{"compound": "(1 1 6) Ni2AcAs2 surface", "space_group": "I4/mmm, no. 139", "system": "spin polarization neglected", "method": "r2SCAN", "surface energy σ [J/m^2]": 0.84}
{"compound": "(0 0 1) CuAu-ordered AIS surface", "method": "r2SCAN+rVV10", "remark": "may be polar", "surface energy σ [J/m^2]": 1.23}
{"compound": "(10-10) AuTi2C MAX phase surface", "method": "r2SCAN", "surface energy σ [J/m^2]": 1.72}
{"compound": "(0 0 1) ThMnBi25PbTe7Se11S3 surface", "space_group": "P1, no. 1", "method": "r2SCAN+rVV10", "surface energy σ [J/m^2]": 0.19}
{"compound": "(1 1 0) Mg6Cu16Si7-type Ni16Zr6Ge7 surface", "system": "spin polarization neglected", "method": "r2SCAN", "surface energy σ [J/m^2]": 2.01}
{"compound": "(10-14) SrBa3Li4P4 surface", "space_group": "P-3m1, no. 164", "method": "r2SCAN", "surface energy σ [J/m^2]": 0.67}
{"compound": "(10-14) WAcN3 surface", "space_group": "R3c, no. 161", "method": "r2SCAN", "surface energy σ [J/m^2]": 1.54}
{"compound": "(1 1 1) spinel zinc rhodate surface", "method": "r2SCAN", "remark": "may be polar", "surface energy σ [J/m^2]": 1.81}
{"compound": "(2 1 0) Rh3Ni2Ta10 surface", "space_group": "Pnnm, no. 58", "system": "spin polarization neglected", "method": "r2SCAN", "surface energy σ [J/m^2]": 2.85}
{"compound": "(1 0 0) alpha-stannous tungstate surface", "method": "r2SCAN", "surface energy σ [J/m^2]": 0.37}
{"compound": "(2 1 0) NbTaK2O6 surface", "space_group": "P4mm, no. 99", "method": "r2SCAN", "surface energy σ [J/m^2]": 1.15}
{"compound": "(0 1 1) MgBi2Te4 surface", "space_group": "C2/m, no. 12", "method": "r2SCAN+rVV10", "surface energy σ [J/m^2]": 0.41}